DFT results

* monoclinic IrLaSr (space group #11): r²SCAN shear modulus of elasticity 13 GPa, Young's modulus 35 GPa
* fcc Ru: r²SCAN shear modulus of elasticity 197 GPa, Young's modulus 494 GPa; vs measured: Ru (P63/mmc): Young's modulus = 414 GPa (annealed); Ru (hexagonal, P63/mmc): shear modulus = 170 GPa (293 K)
* monoclinic SnSiO3 (space group #13): r²SCAN+rVV10 shear modulus of elasticity 36 GPa, Young's modulus 87 GPa
* triclinic WCuO4: r²SCAN shear modulus of elasticity 57 GPa, Young's modulus 148 GPa
* hexagonal LiPF6·3H2O (space group #186): r²SCAN+rVV10 shear modulus of elasticity 12 GPa, Young's modulus 32 GPa
* rhombohedral InSbTe2 (space group #160): r²SCAN+rVV10 shear modulus of elasticity 15 GPa, Young's modulus 37 GPa
* orthorhombic Au3La4Ge (space group #25): r²SCAN shear modulus of elasticity 19 GPa, Young's modulus 51 GPa
* cubic Mn23Lu6 (space group #225): r²SCAN shear modulus of elasticity 66 GPa, Young's modulus 152 GPa
* tetragonal NiRb2O2 (space group #139): r²SCAN+U shear modulus of elasticity 13 GPa, Young's modulus 34 GPa
* Fe3O2(O2)3 (space group R-3): r²SCAN+U shear modulus of elasticity 67 GPa, Young's modulus 172 GPa
* orthorhombic AlTb2Ge3 (space group #62): r²SCAN shear modulus of elasticity 44 GPa, Young's modulus 111 GPa
* irarsite (IrAsS) (space group P213): r²SCAN+rVV10 shear modulus of elasticity 125 GPa, Young's modulus 307 GPa